Simulation summary

- alpha-GaN, As–B defect pair (AsN–BGa), charge +4, C1 symmetry: r2SCAN (remark: further local modes may be missing) ⟨d(B–N)⟩ over 2 N neighbors of the defect B 1.457 Å, total spin magnetic moment 0 Bohr magnetons